DFT results

## five-coordinate site of α-AlF3(01-12), reaction Al(Me2amd)2* + F* + H(Me2amd)(g) → Al(Me2amd)3* + HF(g) (Me2amd = N,N'-dimethylacetamidinate) at a top Al atom (originally bonded to 5 F), 1.92 nm² cell
r2SCAN+rVV10 results
remark: not checked against measurements; a state may be metastable
reaction energy of the ligand uptake step: 0.88 eV

## bare α-Al2O3(0001), reaction Al(Me2amd)* + H(Me2amd)(g) → Al(Me2amd)2* + H* (on O) (Me2amd = N,N'-dimethylacetamidinate) at a top Al atom (originally bonded to 3 O), 1.37 nm² cell
RPBE//r2SCAN+rVV10 results
remark: not checked against measurements; a state may be metastable
reaction energy of the ligand uptake step: -1.21 eV

## HfF4(100), reaction Hf(CH3)3* + F* + Al(CH3)3(g) → Hf(CH3)4* + AlF(CH3)2(g) at a top Hf atom (originally bonded to 6 F), 1.52 nm² cell
ωB97M-V//r2SCAN+rVV10 results
remark: not checked against measurements
reaction energy of the ligand uptake step: 0.87 eV

## chlorinated monoclinic HfO2(-111) surface at a Cl coverage of 9.2 nm⁻², reaction Hf* + Cl* + HBr(g) → HfBr* + HCl(g) at a top Hf atom (originally bonded to 4 O and 3 Cl), 1.31 nm² cell
RPBE//r2SCAN+rVV10 results
remark: not checked against measurements; includes the strain of a crowded layer; may include a rearrangement of the surface
reaction energy of the ligand uptake step: -1.79 eV

## β-ZrF4(-111), reaction Zr* + F* + H(Me2amd)(g) → Zr(Me2amd)* + HF(g) (Me2amd = N,N'-dimethylacetamidinate) at a top Zr atom (originally bonded to 6 F), 1.80 nm² cell
r2SCAN+rVV10 results
remark: not checked against measurements
reaction energy of the ligand uptake step: -0.19 eV

## fluorinated wz-ZnO(10-10), 11.9 F nm⁻², reaction Zn(CH3)* + F* + Al(CH3)3(g) → Zn(CH3)2* + AlF(CH3)2(g) at a top Zn atom (originally bonded to 4 F and 1 O), 1.34 nm² cell
HSE06-D3(BJ)//r2SCAN+rVV10 results
remark: not checked against measurements; a state may be metastable; the surface is metastable, as it has a lower form
reaction energy of the ligand uptake step: -0.38 eV

## YF3(010), reaction Y(acac)2* + F* + Sn(acac)2(g) → Y(acac)3* + SnF(acac)(g) at a top Y atom (originally bonded to 8 F), 1.66 nm² cell
r2SCAN+rVV10 results
remark: not checked against measurements; a state may be metastable
reaction energy of the ligand uptake step: 0.20 eV

## fluorinated β-Ga2O3(010), with 11.6 F per nm², reaction Ga* + F* + SiBr4(g) → GaBr* + SiFBr3(g) at a top Ga atom (originally bonded to 3 F and 2 O), 1.37 nm² cell
ωB97M-V//r2SCAN+rVV10 results
remark: not checked against measurements; the surface is metastable, as it has a lower form
reaction energy of the ligand uptake step: -1.12 eV